First-principles data

Q: What does DFT (r2SCAN) give for a regular Al–O bond near the Al2O3/As-terminated In0.5Ga0.5As(001) interface (1.0 Å into the amorphous Al2O3 from interface 1, the upper As-terminated (001) face of In0.5Ga0.5As against Al2O3, total charge 0, reaction: Al-O + HCl → Al-Cl + H-O) (remark: one path at one site in one model; the bonds that change differ from those named; an end point may not be fully relaxed; more than one step, with one saddle converged; not checked against measurements)?
A: The energy at the top of the minimum-energy path relative to the unreacted neutral site and isolated HCl is 1.99 eV.

Task: estimate the hybrid DFT (HSE06) result for an O vacancy near the interface of monoclinic HfO2(001) on amorphous SiO2 (2.2 Å into the amorphous SiO2 from interface 1, total charge 0, reaction: among the atoms of Si-Si + HCl, a step that breaks Si-Si and Cl-H and forms Hf-Cl, Hf-O, Si-Cl, Si-O and Si-H) (remark: one path at one site in one model; a more direct path may be much lower; HSE06 and r2SCAN have different tops; r2SCAN's zero-point terms may not suit the hybrids; not checked against measurements).
Answer: energy at the top of the minimum-energy path relative to the unreacted neutral site and isolated HCl 0.99 eV